Relaxed structures from a DFT study of these cases:
- an N vacancy with added H near the interface of Si3N4 on the polar faces of GaN
- an N vacancy near the interface of Si3N4 on the polar faces of GaN

They can include metastable forms and reference structures, such as a clean host or a free molecule. Learned potentials proposed many of the starting structures, and made any amorphous part.

A periodic cell (Ga75H22N145Si50), relaxed in r2SCAN:
292
Lattice="11.4786 0 0 -0.4415 11.4701 0 -0.2932 -0.2245 23.9293" pbc="T T T"
H 7.227 10.291 0.034
N 10.16 1.246 0.447
N 0.03 6.64 0.546
N 9.178 4.415 0.692
N 1.684 0.443 0.834
N 6.99 1.973 0.798
N 3.833 2.727 0.845
N 0.76 3.582 0.833
N 6.129 4.991 0.774
N 2.166 8.866 0.826
N 10.537 9.643 0.78
N 4.293 11.109 0.793
N 3.055 5.787 0.859
N 8.3 7.362 0.934
N 5.261 8.09 0.895
N 7.413 10.411 1.018
Ga 8.736 2.507 1.252
Ga 10.132 7.848 1.347
Ga 9.23 10.98 1.311
Ga 6.524 0.281 1.449
Ga 0.403 1.69 1.354
Ga 5.688 3.179 1.408
Ga 10.947 4.885 1.419
Ga 4.748 6.272 1.415
Ga 1.782 7.039 1.361
Ga 0.84 10.192 1.38
Ga 3.365 0.915 1.459
Ga 2.579 4.099 1.465
Ga 7.843 5.567 1.468
Ga 3.913 9.349 1.49
Ga 6.995 8.62 1.564
N 0.358 1.74 3.332
N 8.796 2.501 3.267
N 10.967 4.831 3.338
N 1.693 7.091 3.346
N 10.105 7.846 3.308
N 9.22 10.935 3.292
N 6.531 0.194 3.4
N 3.471 0.947 3.407
N 5.652 3.258 3.368
N 2.57 4.004 3.404
N 7.874 5.547 3.385
N 4.812 6.317 3.384
N 3.908 9.364 3.409
N 0.816 10.123 3.355
N 7.001 8.61 3.466
Ga 1.681 0.447 3.987
Ga 10.094 1.231 3.983
Ga 7.011 1.992 3.953
Ga 3.898 2.733 4.025
Ga 0.804 3.506 3.992
Ga 9.212 4.263 3.978
Ga 6.098 5.027 4.017
Ga 3.021 5.807 3.981
Ga -0.05 6.602 4.01
Ga 8.352 7.333 4.015
Ga 2.121 8.861 4.019
Ga 10.532 9.645 3.97
Ga 7.456 10.426 4.003
Ga 5.226 8.083 4.055
Ga 4.342 11.156 4.055
N 10.1 1.205 5.946
N 7.007 1.971 5.921
N 0.816 3.496 5.946
N 9.219 4.259 5.929
N 3.019 5.794 5.944
N 10.533 9.634 5.929
N 1.691 0.442 5.959
N 3.899 2.73 5.974
N 6.112 5.02 5.958
N -0.061 6.573 5.954
N 8.345 7.332 5.956
N 5.225 8.087 5.987
N 2.132 8.864 5.969
N 7.457 10.403 5.954
N 4.344 11.147 5.999
Ga 6.562 0.193 6.598
Ga 3.448 0.952 6.622
Ga 0.384 1.718 6.616
Ga 8.765 2.468 6.566
Ga 5.672 3.224 6.579
Ga 2.58 4.013 6.6
Ga 10.991 4.778 6.574
Ga 7.885 5.537 6.551
Ga 4.779 6.291 6.59
Ga 1.714 7.075 6.596
Ga 10.109 7.865 6.592
Ga 7.003 8.614 6.569
Ga 3.895 9.36 6.615
Ga 0.811 10.136 6.622
Ga 9.22 10.893 6.604
N 8.764 2.451 8.514
N 5.666 3.202 8.525
N 11.014 4.773 8.52
N 7.882 5.533 8.489
N 4.781 6.275 8.533
N 1.721 7.071 8.539
N 10.118 7.881 8.54
N 6.996 8.607 8.511
N 6.553 0.167 8.561
N 3.451 0.944 8.578
N 0.398 1.706 8.587
N 2.587 4.002 8.559
N 3.895 9.337 8.556
N 0.822 10.124 8.595
N 9.221 10.874 8.565
Ga 9.23 4.254 9.066
Ga 6.108 4.988 9.114
Ga -0.049 6.58 9.137
Ga 8.339 7.334 9.088
Ga 5.238 8.061 9.14
Ga 10.1 1.191 9.179
Ga 6.997 1.953 9.178
Ga 3.9 2.727 9.219
Ga 0.843 3.49 9.235
Ga 3.015 5.784 9.21
Ga 2.14 8.837 9.233
Ga 7.45 10.371 9.19
Ga 4.324 11.119 9.183
Ga 1.713 0.418 9.282
Ga 10.553 9.649 9.287
N 9.245 4.257 10.973
N 8.346 7.332 10.999
N 10.089 1.183 11.114
N 6.106 4.945 11.052
N -0.06 6.613 11.061
N 5.257 8.019 11.079
N 4.29 11.065 11.121
N 7 1.931 11.15
N 3.898 2.728 11.176
N 0.84 3.497 11.232
N 3.009 5.786 11.16
N 2.159 8.804 11.195
N 7.441 10.355 11.166
N 1.727 0.395 11.259
N 10.566 9.697 11.33
Ga 7.882 5.516 11.525
Ga 10.973 4.837 11.634
Ga 6.488 0.124 11.723
Ga 8.8 2.502 11.655
Ga 4.811 6.229 11.719
Ga 10.074 7.861 11.735
Ga 7.013 8.54 11.7
Ga 5.671 3.191 11.768
Ga 1.669 7.027 11.841
Ga 3.949 9.252 11.762
Ga 3.494 0.934 11.872
Ga 0.363 1.679 11.85
Ga 2.608 4.029 11.927
Ga 9.145 10.956 11.871
Ga 0.944 10.079 12.019
H 3.738 1.081 13.445
H 0.248 1.487 13.389
N 8.046 5.521 13.384
N 9.069 2.835 13.496
N 6.133 -0.023 13.563
N 10.803 5.176 13.574
N 5.026 6.083 13.623
N 9.884 7.731 13.637
N 7.018 8.17 13.591
N 2.932 4.279 13.806
N 1.358 7.138 13.768
N 4.09 8.652 13.765
N 9.071 -0.061 13.941
N 5.58 3.122 13.879
H 0.005 4.525 13.992
Si 9.176 4.459 13.988
Si 8.316 7.097 13.991
N 1.598 9.807 13.977
H 6.545 3.407 14.088
H 4.278 9.595 14.141
Si 5.53 7.579 14.245
Si -0.274 6.836 14.287
Si 4.538 4.638 14.367
H 0.458 2.641 14.475
Si 2.401 8.319 14.499
H 9.354 10.898 14.492
Si 5.655 1.326 14.591
Si 7.003 11.165 14.624
Si 8.901 1.662 14.699
N 0.545 3.388 15.17
N 7.311 1.371 15.263
Si 2.155 3.926 15.283
Si 0.935 10.588 15.278
H 8.251 6.74 15.421
N 1.551 0.798 15.523
N 9.175 4.282 15.67
N 10.715 10.624 15.73
N 4.703 0.478 15.918
N 10.118 1.812 15.933
N 3.361 2.764 15.863
N 10.974 6.883 16.027
N 5.853 7.666 15.953
N 6.681 10.185 15.957
N 4.67 4.872 16.093
Si 10.592 3.457 16.166
H 9.007 5.102 16.238
N 2.896 8.034 16.172
Si -0.069 0.799 16.308
Si 3.05 1.192 16.289
N 1.891 5.296 16.401
Si 7.247 8.631 16.513
Si 9.649 7.774 16.924
Si 4.486 7.938 16.919
N 1.356 10.022 16.916
Si 5.326 10.872 16.934
Si 4.517 3.386 17
H 6.417 2.116 17.079
Si 0.42 5.82 17.141
Si 3.399 5.445 17.204
Si -0.286 10.213 17.359
N 4.309 9.583 17.544
N 11.001 4.268 17.589
Si 2.577 9.152 17.62
N 5.684 2.403 17.732
N 2.625 1.372 17.938
H 6.744 6.087 17.891
N -0.096 0.34 18.04
N 10.362 8.964 18.026
N 9.314 6.527 18.073
N 4.077 6.723 18.114
N 6.873 0.156 18.195
N 3.461 4.045 18.202
N 7.081 8.809 18.223
H 2.121 0.615 18.373
H 8.743 2.145 18.642
N 0.573 6.784 18.587
Si 7.882 6.028 18.819
Si 2.656 2.762 18.939
Si 7.379 10.4 18.935
Si 10.03 3.922 19.041
N 9.641 2.233 19.111
Si 5.913 1.304 19.158
N 8.327 4.457 19.329
Si 10.52 6.57 19.348
Si 10.374 0.721 19.431
N 2.114 8.868 19.353
N 8.983 10.719 19.543
Si 10.115 9.344 19.706
Si 4.265 6.305 19.837
Si 6.497 8.159 19.771
Si 1.581 7.291 19.945
N 4.972 -0.033 19.959
N 1.266 3.051 19.951
N 3.783 2.342 20.144
N 10.891 5.023 20.057
N 5.413 4.929 20.183
N 2.544 5.885 20.261
N 7.478 6.879 20.293
N 9.879 7.806 20.342
N 4.885 7.954 20.301
N 6.383 2.501 20.378
Si 7.1 4.064 20.445
N 6.632 9.793 20.36
N 2.141 0.342 20.511
Si 1.09 4.682 20.594
Si 1.723 10.086 20.604
N -0.021 9.911 20.669
Si 3.77 0.774 20.803
Si 4.88 3.398 20.769
Si 4.775 9.768 20.829
N 10.988 0.967 21.145
Si 1.128 1.625 21.054
H -0.365 10.738 21.175
Si 8.684 7.397 21.498
H 0.168 8.262 21.55
N 0.696 7.389 21.575
N 3.135 9.903 21.697
Si 7.253 10.128 21.954
N 8.355 0.317 22.167
N 7.357 4.319 22.183
N 0.753 4.848 22.307
N 8.199 8.776 22.348
N 4.511 3.662 22.429
N 9.536 6.047 22.378
N 5.521 10.177 22.434
H 7.561 0.857 22.534
N 4.073 0.965 22.48
Si 9.8 1.282 22.508
N 1.674 2.328 22.535
N 10.113 3.055 22.525
H 5.497 6.142 22.582
Si -0.173 6.257 22.65
Si 8.962 4.414 22.845
Si 0.375 3.373 23.04
Si 5.784 4.742 22.955
Si 4.041 10.855 22.975
Si 3.422 2.429 23.053
H 1.932 8.639 23.733
H 10.17 9.401 23.688
H 5.008 7.918 23.805
H 7.949 7.286 23.853

A periodic cell (Ga75H22N145Si50), relaxed in r2SCAN:
292
Lattice="11.4786 0 0 -0.4415 11.4701 0 -0.2932 -0.2245 23.9293" pbc="T T T"
H 7.203 10.307 0.037
N 10.175 1.241 0.464
N 0.029 6.615 0.531
N 9.182 4.413 0.701
N 7.006 1.963 0.807
N 6.126 4.978 0.76
N 2.174 8.851 0.824
N 10.545 9.63 0.777
N 4.314 11.098 0.808
N 1.694 0.426 0.852
N 3.852 2.711 0.852
N 0.771 3.559 0.859
N 3.066 5.773 0.881
N 8.303 7.354 0.918
N 5.269 8.079 0.896
N 7.422 10.404 1.019
Ga 8.753 2.505 1.252
Ga 1.776 7.021 1.338
Ga 10.143 7.827 1.322
Ga 9.241 10.969 1.301
Ga 0.414 1.677 1.363
Ga 5.701 3.17 1.405
Ga 10.958 4.879 1.414
Ga 4.758 6.262 1.412
Ga 0.846 10.172 1.375
Ga 6.539 0.274 1.462
Ga 3.378 0.899 1.461
Ga 2.587 4.082 1.465
Ga 7.841 5.561 1.454
Ga 3.918 9.334 1.489
Ga 7.005 8.613 1.553
N 0.364 1.728 3.342
N 8.803 2.494 3.272
N 10.972 4.822 3.341
N 1.695 7.081 3.339
N 10.108 7.835 3.298
N 9.225 10.925 3.29
N 6.538 0.187 3.411
N 3.479 0.937 3.411
N 5.66 3.251 3.368
N 2.577 3.992 3.409
N 7.876 5.541 3.378
N 4.821 6.31 3.385
N 3.913 9.354 3.41
N 0.82 10.11 3.355
N 7.007 8.603 3.46
Ga 7.019 1.987 3.95
Ga 1.686 0.435 3.979
Ga 10.098 1.221 3.978
Ga 3.905 2.724 4.018
Ga 0.808 3.498 3.985
Ga 9.216 4.259 3.969
Ga 6.105 5.02 4.011
Ga 3.026 5.8 3.962
Ga -0.047 6.594 3.999
Ga 8.357 7.326 4.003
Ga 5.234 8.076 4.048
Ga 2.124 8.848 4.009
Ga 10.535 9.633 3.958
Ga 7.465 10.416 3.996
Ga 4.348 11.145 4.051
N 10.1 1.198 5.945
N 7.01 1.966 5.922
N 0.816 3.489 5.944
N 9.219 4.255 5.926
N 3.023 5.79 5.934
N 10.534 9.629 5.925
N 1.693 0.434 5.955
N 3.904 2.723 5.969
N 6.115 5.015 5.956
N -0.06 6.568 5.952
N 8.347 7.328 5.95
N 5.23 8.083 5.984
N 2.134 8.859 5.963
N 7.459 10.396 5.953
N 4.346 11.141 5.998
Ga 7.886 5.535 6.541
Ga 6.564 0.188 6.586
Ga 3.448 0.946 6.61
Ga 0.385 1.709 6.603
Ga 8.768 2.464 6.557
Ga 5.675 3.221 6.569
Ga 2.584 4.008 6.578
Ga 10.99 4.772 6.562
Ga 4.782 6.287 6.576
Ga 1.718 7.07 6.579
Ga 10.109 7.861 6.581
Ga 7.006 8.608 6.562
Ga 3.896 9.354 6.603
Ga 0.812 10.13 6.609
Ga 9.221 10.888 6.596
N 8.763 2.45 8.508
N 5.665 3.203 8.519
N 2.589 3.999 8.539
N 11.009 4.766 8.516
N 7.881 5.536 8.486
N 4.785 6.275 8.525
N 1.725 7.07 8.526
N 10.114 7.881 8.537
N 6.998 8.605 8.513
N 3.894 9.334 8.547
N 6.55 0.165 8.554
N 3.446 0.941 8.569
N 0.394 1.696 8.579
N 0.819 10.122 8.588
N 9.218 10.874 8.564
Ga 9.22 4.252 9.054
Ga 6.109 4.988 9.103
Ga -0.045 6.579 9.108
Ga 8.339 7.333 9.085
Ga 5.235 8.061 9.129
Ga 10.096 1.191 9.173
Ga 6.994 1.952 9.16
Ga 3.898 2.724 9.2
Ga 0.85 3.48 9.204
Ga 3.018 5.778 9.184
Ga 2.139 8.839 9.218
Ga 7.446 10.373 9.179
Ga 4.319 11.118 9.166
Ga 1.71 0.414 9.274
Ga 10.551 9.652 9.273
N 9.224 4.259 10.971
N 6.108 4.949 11.049
N -0.048 6.607 11.034
N 8.348 7.336 11.011
N 10.077 1.187 11.117
N 6.991 1.935 11.131
N 3.016 5.778 11.133
N 5.251 8.025 11.075
N 4.277 11.07 11.104
N 3.892 2.728 11.158
N 0.849 3.485 11.196
N 2.153 8.814 11.183
N 7.429 10.362 11.163
N 1.718 0.392 11.26
N 10.557 9.701 11.329
Ga 7.871 5.521 11.529
Ga 8.78 2.5 11.647
Ga 10.98 4.815 11.559
Ga 6.471 0.137 11.704
Ga 5.661 3.191 11.75
Ga 4.806 6.231 11.701
Ga 10.102 7.859 11.699
Ga 7.002 8.552 11.68
Ga 0.359 1.682 11.84
Ga 1.692 7.028 11.795
Ga 3.939 9.264 11.754
Ga 3.486 0.939 11.854
Ga 2.607 4.027 11.913
Ga 9.132 10.959 11.867
Ga 0.935 10.079 12.028
H 3.742 1.113 13.436
H 0.223 1.522 13.38
N 8.057 5.562 13.418
N 6.078 0.009 13.531
N 9 2.845 13.505
N 10.822 5.106 13.477
N 5.022 6.093 13.603
N 9.957 7.688 13.626
N 7.021 8.171 13.597
N 1.413 7.111 13.719
N 5.56 3.133 13.836
N 2.934 4.281 13.793
N 4.074 8.674 13.756
H 0.006 4.444 13.913
Si 8.364 7.158 13.89
N 9.007 -0.058 13.969
Si 9.19 4.455 13.952
N 1.527 9.79 13.99
H 6.529 3.382 14.064
H 4.271 9.611 14.143
Si -0.184 6.727 14.194
Si 5.502 7.587 14.23
Si 4.546 4.64 14.345
H 0.478 2.623 14.512
Si 2.382 8.327 14.498
H 9.279 10.896 14.533
Si 5.561 1.339 14.562
Si 6.913 11.209 14.623
Si 8.842 1.662 14.703
N 7.242 1.408 15.242
N 0.554 3.396 15.179
Si 2.18 3.913 15.28
Si 0.856 10.572 15.299
N 1.48 0.791 15.513
H 8.433 6.766 15.481
N 9.241 4.45 15.662
N 3.363 2.739 15.835
N 10.636 10.624 15.781
N 4.622 0.474 15.893
N 10.065 1.854 15.928
N -0.395 6.523 15.9
N 5.767 7.678 15.938
H 8.383 8.604 15.938
N 6.467 10.254 15.924
N 4.733 4.83 16.066
Si 10.598 3.473 16.169
N 2.825 8.035 16.171
Si -0.134 0.805 16.329
Si 2.994 1.177 16.262
Si 9.519 6 16.328
N 2.001 5.241 16.431
Si 7.032 8.756 16.479
Si 4.396 7.949 16.918
N 1.295 10.019 16.921
Si 4.568 3.334 16.951
Si 5.21 10.915 16.965
H 6.48 2.072 17.084
Si 3.501 5.389 17.223
Si 0.551 5.715 17.179
Si -0.333 10.23 17.412
N 10.989 4.306 17.585
N 4.22 9.585 17.559
N 5.73 2.385 17.7
Si 2.49 9.15 17.67
N 2.618 1.332 17.914
H 6.72 6.019 17.935
N 9.197 6.596 17.858
N -0.132 0.384 18.048
N 4.099 6.71 18.104
N 6.804 0.159 18.207
N 3.558 3.985 18.193
N 7.075 8.855 18.182
H 2.073 0.603 18.35
N 10.496 9.087 18.341
N 0.549 6.82 18.49
H 8.785 2.254 18.613
Si 10.431 7.438 18.715
Si 7.893 6.03 18.827
Si 2.775 2.693 18.931
Si 7.362 10.444 18.944
N 9.665 2.317 19.118
Si 5.835 1.335 19.195
Si 10.12 4.012 19.158
Si 10.359 0.814 19.449
N 8.392 4.508 19.368
N 2.019 8.858 19.411
N 8.947 10.837 19.615
Si 6.514 8.175 19.731
Si 4.259 6.31 19.844
N 4.997 -0.139 20
N 4.039 2.185 19.985
N 1.501 2.992 20.025
Si 1.483 7.237 19.96
Si 10.112 9.532 19.97
N -0.412 4.912 20.138
N 5.425 4.926 20.194
N 2.539 5.882 20.217
N 7.508 6.908 20.254
N 9.865 7.878 20.269
N 4.904 7.952 20.284
N 6.474 2.507 20.385
N 6.672 9.775 20.369
N 2.169 0.306 20.521
Si 7.157 4.072 20.455
Si 1.148 4.62 20.624
Si 1.718 10.048 20.713
Si 3.807 0.689 20.813
Si 4.948 3.367 20.756
Si 4.801 9.725 20.857
N -0.025 9.936 21.018
N 11.008 1.026 21.141
Si 1.176 1.603 21.07
Si 8.744 7.372 21.448
H -0.269 10.788 21.521
N 0.697 7.369 21.593
H 0.195 8.258 21.631
N 3.156 9.86 21.76
Si 7.3 10.104 21.959
N 8.383 0.299 22.209
N 7.363 4.335 22.196
N 8.279 8.763 22.324
N 4.5 3.626 22.398
N 0.862 4.822 22.374
N 9.554 6.024 22.353
N 4.097 0.94 22.484
Si 9.818 1.296 22.519
N 5.561 10.135 22.46
H 7.596 0.817 22.62
N 1.687 2.272 22.581
N 10.126 3.057 22.569
H 5.456 6.129 22.58
Si -0.152 6.199 22.593
Si 8.975 4.414 22.849
Si 5.772 4.731 22.936
Si 4.076 10.827 22.993
Si 3.43 2.396 23.064
Si 0.404 3.36 23.062
H 1.941 8.628 23.73
H 10.182 9.386 23.684
H 7.96 7.276 23.835
H 5.012 7.91 23.805

A periodic cell (Ga75H22N145Si50), relaxed in r2SCAN:
292
Lattice="11.4786 0 0 -0.4415 11.4701 0 -0.2932 -0.2245 23.9293" pbc="T T T"
H 7.268 10.294 0.002
N 10.175 1.221 0.444
N 0.05 6.614 0.549
N 9.198 4.393 0.683
N 1.699 0.42 0.832
N 7.01 1.956 0.794
N 3.864 2.703 0.825
N 0.782 3.55 0.836
N 6.154 4.973 0.754
N 2.178 8.845 0.828
N 10.55 9.623 0.78
N 4.334 11.073 0.759
N 3.071 5.764 0.864
N 8.317 7.346 0.922
N 5.276 8.067 0.885
N 7.432 10.393 0.994
Ga 8.752 2.49 1.251
Ga 10.147 7.828 1.346
Ga 9.243 10.961 1.312
Ga 6.549 0.263 1.442
Ga 3.392 0.888 1.433
Ga 0.417 1.666 1.36
Ga 5.71 3.164 1.402
Ga 10.966 4.859 1.417
Ga 4.767 6.249 1.407
Ga 1.798 7.017 1.368
Ga 0.851 10.172 1.381
Ga 2.601 4.07 1.459
Ga 7.862 5.551 1.459
Ga 7.01 8.607 1.549
Ga 3.928 9.329 1.48
N 0.355 1.731 3.336
N 8.797 2.497 3.27
N 10.967 4.822 3.338
N 10.104 7.838 3.309
N 9.219 10.929 3.294
N 6.534 0.188 3.395
N 3.474 0.938 3.389
N 5.654 3.252 3.363
N 2.569 3.991 3.403
N 7.875 5.541 3.379
N 4.814 6.308 3.38
N 1.69 7.08 3.351
N 3.906 9.356 3.402
N 0.811 10.115 3.356
N 7 8.605 3.455
Ga 1.681 0.441 3.982
Ga 10.089 1.227 3.991
Ga 7.011 1.988 3.955
Ga 3.899 2.724 4.02
Ga 0.8 3.5 3.998
Ga 9.21 4.26 3.984
Ga 6.1 5.022 4.016
Ga 3.02 5.797 3.979
Ga -0.056 6.592 4.016
Ga 8.348 7.328 4.015
Ga 5.225 8.076 4.05
Ga 2.117 8.853 4.017
Ga 10.527 9.638 3.974
Ga 7.454 10.418 4.004
Ga 4.341 11.149 4.046
N 6.992 1.981 5.927
N 9.199 4.27 5.936
N 2.998 5.799 5.946
N 10.51 9.64 5.935
N 1.669 0.45 5.958
N 10.077 1.216 5.957
N 3.883 2.736 5.972
N 0.788 3.506 5.955
N 6.098 5.026 5.958
N -0.087 6.576 5.964
N 8.326 7.338 5.956
N 5.208 8.089 5.986
N 2.107 8.868 5.967
N 7.439 10.406 5.958
N 4.325 11.154 5.99
Ga 6.541 0.202 6.592
Ga 3.426 0.959 6.616
Ga 0.361 1.726 6.626
Ga 8.746 2.487 6.586
Ga 5.655 3.236 6.586
Ga 2.556 4.016 6.598
Ga 10.96 4.785 6.601
Ga 7.866 5.547 6.565
Ga 4.761 6.291 6.591
Ga 1.687 7.08 6.598
Ga 10.083 7.872 6.605
Ga 6.985 8.616 6.575
Ga 3.871 9.366 6.602
Ga 0.786 10.146 6.623
Ga 9.2 10.904 6.613
N 8.731 2.495 8.539
N 5.635 3.229 8.537
N 7.848 5.561 8.503
N 4.747 6.279 8.537
N 1.67 7.086 8.544
N 6.963 8.618 8.52
N 3.849 9.355 8.539
N 6.516 0.19 8.553
N 3.411 0.962 8.571
N 0.357 1.727 8.602
N 2.541 4.013 8.557
N 10.957 4.794 8.558
N 10.072 7.903 8.556
N 0.775 10.146 8.599
N 9.189 10.904 8.576
Ga 9.17 4.298 9.142
Ga 6.092 5.012 9.147
Ga 8.303 7.347 9.131
Ga 5.188 8.076 9.118
Ga 10.054 1.226 9.201
Ga 6.964 1.975 9.183
Ga 3.863 2.745 9.21
Ga 2.967 5.796 9.196
Ga -0.101 6.607 9.17
Ga 2.092 8.858 9.225
Ga 7.413 10.394 9.177
Ga 4.284 11.137 9.165
Ga 1.672 0.44 9.287
Ga 0.796 3.515 9.251
Ga 10.509 9.667 9.305
N 8.294 7.368 11.049
N 5.172 8.039 11.046
N 10.022 1.244 11.142
N 6.959 1.957 11.149
N 9.148 4.342 11.071
N 6.088 4.978 11.095
N 2.934 5.8 11.141
N -0.138 6.654 11.099
N 7.393 10.39 11.142
N 4.234 11.088 11.101
N 3.852 2.751 11.165
N 2.085 8.836 11.183
N 1.673 0.428 11.273
N 0.776 3.533 11.252
N 10.502 9.725 11.358
Ga 6.438 0.148 11.692
Ga 8.733 2.565 11.716
Ga 10.907 4.876 11.679
Ga 7.806 5.619 11.73
Ga 4.734 6.24 11.676
Ga 6.927 8.582 11.657
Ga 3.873 9.279 11.736
Ga 5.627 3.207 11.763
Ga 1.611 7.056 11.831
Ga 9.999 7.9 11.83
Ga 3.452 0.959 11.86
Ga 0.308 1.714 11.862
Ga 2.558 4.047 11.924
Ga 9.086 10.999 11.869
Ga 0.878 10.107 12.028
H 3.75 1.099 13.441
H 0.162 1.521 13.399
N 6.091 -0.025 13.522
N 6.839 8.263 13.515
N 8.913 2.95 13.578
N 10.718 5.23 13.614
N 4.924 6.077 13.566
N 7.968 5.742 13.659
N 1.306 7.156 13.748
N 3.959 8.672 13.729
N 5.562 3.105 13.842
N 2.928 4.227 13.794
N 9.829 7.821 13.779
N 9.029 -0.022 13.928
H -0.078 4.572 14.031
N 1.499 9.831 13.988
H 6.535 3.356 14.059
Si 9.085 4.58 14.109
Si 5.372 7.592 14.148
H 4.19 9.601 14.116
Si 8.18 7.4 14.228
Si 4.538 4.612 14.336
Si -0.303 6.856 14.321
H 0.408 2.684 14.44
Si 2.305 8.346 14.505
H 9.313 10.943 14.475
Si 5.576 1.293 14.558
Si 6.949 11.142 14.586
Si 8.82 1.695 14.721
N 0.525 3.418 15.144
N 7.239 1.332 15.265
Si 2.171 3.86 15.268
Si 0.889 10.645 15.29
N 1.494 0.859 15.501
N 3.384 2.698 15.844
N 9.19 4.363 15.781
N 5.606 7.605 15.848
N 10.694 10.649 15.821
N 4.662 0.403 15.892
N 10.07 1.843 15.93
N 6.613 10.096 15.863
N 4.742 4.786 16.062
N -0.292 6.79 16.072
Si 10.594 3.471 16.176
N 2.757 8.063 16.196
H 9.328 8.572 16.208
Si -0.11 0.841 16.325
Si 3.026 1.138 16.286
Si 7.076 8.443 16.253
N 1.997 5.204 16.405
H 9.103 5.185 16.368
Si 4.351 7.906 16.891
N 1.428 10.187 16.936
Si 5.32 10.801 16.889
H 6.455 2.004 17.006
Si 4.575 3.294 16.961
Si 10.14 7.753 17.074
Si 3.5 5.351 17.189
Si 0.56 5.699 17.18
Si -0.204 10.311 17.437
N 4.296 9.538 17.549
N 11.087 4.191 17.62
Si 2.551 9.195 17.631
N 5.746 2.312 17.68
H 6.891 6.055 17.784
N 2.658 1.342 17.94
N 7.181 8.697 18.038
N 6.926 0.067 18.125
N -0.07 0.423 18.074
N 9.474 6.542 18.085
N 4.084 6.668 18.085
N 3.563 3.973 18.193
N 10.705 8.966 18.186
H 2.193 0.584 18.409
N 0.674 6.68 18.622
H 8.72 2.147 18.742
Si 8.004 6.034 18.75
Si 7.47 10.299 18.801
Si 2.72 2.723 18.938
Si 5.998 1.24 19.108
Si 10.087 3.876 19.062
N 9.637 2.208 19.174
N 8.401 4.459 19.288
Si 10.622 6.502 19.412
N 2.118 8.853 19.364
Si 10.389 0.703 19.463
N 9.059 10.649 19.509
Si 6.554 8.101 19.643
Si 4.322 6.258 19.809
Si 10.241 9.321 19.802
N 5.039 -0.069 19.925
N 1.335 3.018 19.956
Si 1.663 7.248 19.964
N 3.838 2.302 20.142
N 5.477 4.893 20.149
N 10.954 4.955 20.094
N 7.553 6.858 20.217
N 4.949 7.911 20.227
N 6.709 9.723 20.245
N 6.458 2.475 20.316
N 2.628 5.841 20.29
Si 7.156 4.061 20.395
N 9.968 7.762 20.37
N 2.199 0.304 20.502
Si 1.165 4.636 20.62
Si 1.775 10.053 20.644
Si 4.952 3.352 20.739
Si 3.837 0.734 20.779
Si 4.846 9.722 20.764
N 0.044 9.875 20.843
Si 1.181 1.588 21.048
N 11.035 0.938 21.153
H -0.285 10.705 21.343
Si 8.729 7.356 21.472
N 0.769 7.331 21.587
H 0.265 8.22 21.584
N 3.213 9.858 21.675
Si 7.316 10.081 21.865
N 8.411 0.275 22.117
N 7.402 4.296 22.148
N 0.808 4.807 22.328
N 8.246 8.74 22.308
N 4.573 3.62 22.401
N 9.576 6.009 22.369
N 5.599 10.144 22.356
H 7.6 0.805 22.458
N 4.134 0.925 22.459
Si 9.836 1.254 22.505
N 1.719 2.288 22.534
N 10.151 3.023 22.527
H 5.535 6.112 22.553
Si -0.129 6.215 22.657
Si 8.997 4.382 22.834
Si 5.828 4.713 22.931
Si 4.119 10.813 22.938
Si 3.475 2.393 23.029
Si 0.414 3.33 23.044
H 1.938 8.612 23.735
H 10.184 9.381 23.688
H 7.971 7.268 23.84
H 5.021 7.89 23.794
